Computed values

[r²SCAN] triclinic K2Fe3Ge5O14 (P-1, triclinic): largest atomic spin magnetic moment = 3.690 Bohr magnetons